Calculated properties

Ge2SiAs3 in C2/m, monoclinic by r²SCAN+rVV10 => mean atoms-in-molecules (AIM) charge on Ge 0.27 e, mean atoms-in-molecules (AIM) charge on Si 0.89 e, mean atoms-in-molecules (AIM) charge on As -0.48 e